Calculated properties

Within detailed balance with unit sticking on optB88-vdW//rev-vdW-DF2, Al(hfac)I2 adsorbed on Al/Cu-terminated η2-CuAl(001) (axes b < c < a) (hfac: hexafluoroacetylacetonate) (remark: the same calculation in rev-vdW-DF2 missed its lab check on binding energies) is found to have a log10 k_des(200 °C) in s⁻¹ of -14.8, a log10 k_des(300 °C) in s⁻¹ of -8.9 and a log10 k_des(400 °C) in s⁻¹ of -4.7.

NH3 on Al-terminated Ni2Al3(10-11) was studied in detailed balance with unit sticking on r²SCAN+rVV10//rev-vdW-DF2 (remark: the same calculation in rev-vdW-DF2 missed its lab check on binding energies), where its log10 k_des(200 °C) in s⁻¹ equals 3.1, its log10 k_des(300 °C) in s⁻¹ equals 5.1 and its log10 k_des(400 °C) in s⁻¹ equals 6.6.

AlCl on the mixed aluminum/ruthenium-terminated RuAl (110) surface was studied in detailed balance with unit sticking on rev-vdW-DF2 (remark: this method missed its lab check on binding energies), where its log10 k_des(200 °C) in s⁻¹ equals -15.5, its log10 k_des(300 °C) in s⁻¹ equals -10.1 and its log10 k_des(400 °C) in s⁻¹ equals -6.3.

CH3OH adsorbed on Rh(100) was studied in detailed balance with unit sticking on r²SCAN+rVV10//rev-vdW-DF2 (remark: the same calculation in rev-vdW-DF2 missed its lab check on binding energies), where its log10 k_des(200 °C) in s⁻¹ equals 7.6, its log10 k_des(300 °C) in s⁻¹ equals 9.0 and its log10 k_des(400 °C) in s⁻¹ equals 9.9.

Al(C2H5)2Cl on the mixed aluminum/cobalt-terminated CoAl (110) surface was studied in detailed balance with unit sticking on optB88-vdW//rev-vdW-DF2 (remark: the same calculation in rev-vdW-DF2 missed its lab check on binding energies), where its log10 k_des(200 °C) in s⁻¹ equals -0.8 and its log10 k_des(300 °C) in s⁻¹ equals 2.4.

Within detailed balance with unit sticking on r²SCAN+rVV10//rev-vdW-DF2, CH3Cl on the mixed hafnium/nitrogen-terminated HfN (100) surface (remark: the same calculation in rev-vdW-DF2 missed its lab check on binding energies) is found to have a log10 k_des(200 °C) in s⁻¹ of 8.1, a log10 k_des(300 °C) in s⁻¹ of 9.2 and a log10 k_des(400 °C) in s⁻¹ of 10.0.

CH3F on Al-terminated NiAl(100) was studied in detailed balance with unit sticking on rev-vdW-DF2 (remark: this method missed its lab check on binding energies), where its log10 k_des(200 °C) in s⁻¹ equals 11.2, its log10 k_des(300 °C) in s⁻¹ equals 11.7 and its log10 k_des(400 °C) in s⁻¹ equals 12.1.

C2H2 adsorbed on the ZrAl3(110) surface, D0₂₃ structure, Al-terminated was studied in detailed balance with unit sticking on optB88-vdW//rev-vdW-DF2 (remark: the same calculation in rev-vdW-DF2 missed its lab check on binding energies), where its log10 k_des(200 °C) in s⁻¹ equals -8.7, its log10 k_des(300 °C) in s⁻¹ equals -4.2 and its log10 k_des(400 °C) in s⁻¹ equals -1.0.